[PBEsol] Ti2NbCN2(001) (Immm), 13.7 Å thick film: mean density of states in a window of roughly ±0.2 eV centred on EF = 0.441 states/eV per atom
[HSE06@PBE] AlNbAs2Br2 (Pm), 2D sheet, 1 monolayer: calculated lowest direct band-gap energy E_dir = 1.367 eV
[PBEsol+D3(BJ)] Mg4ZnHg3Se2Te6 (Cm) (remark: doubtful: it includes the strain energy of another functional's geometry): alloy formation enthalpy from the Pmm2 parent compounds Mg2Hg2SeTe3 and Mg2Zn2SeTe3 = 0.213 meV/atom
[LDA] Mn2V2O7 (C2/m): shortest interatomic distance = 1.723 Å
[r2SCAN+rVV10] rock-salt LaSb (Fm-3m): mean density of states in a window of roughly ±0.4 eV centred on EF = 0.109 states/eV per atom
[r2SCAN+rVV10] YSc7In4N12 (I4mm) (remark: doubtful): hole effective mass mh* harmonically averaged over directions = 0.407 m_0
[r²SCAN] In3AlP3Sb (Pmm2): me* = 0.09 m_0
[PBE] PtNiGe2(100) (Pmn21), 7.3 Å thick film: surface energy σ = 1.22 J m-2
[PBEsol] NiAl (nickel monoaluminide), slab cut parallel to the (110) plane, ca. 12 Å thick: WF = 4.85 eV
[r2SCAN+rVV10] Hf2Ti2C3N (R-3m), neutral Ti vacancy, 32-atom cell, from the pure elements (remark: doubtful: it includes the strain energy of another functional's geometry): formation enthalpy = 9.24 eV
[PBE+D3(BJ)] CO2 (carbon dioxide) (P3121), (0001) facet, 7.7 Å thick film: electron affinity (EA) = 3.82 eV
[PBE] Si2GeSn (P3m1): cell parameter a = 4.115 Å, c-axis length = 6.800 Å, density ρ = 4.122 g/cm^3, mean distance to the closest neighbouring atom = 2.485 Å, closest contact distance among atoms other than hydrogen = 2.440 Å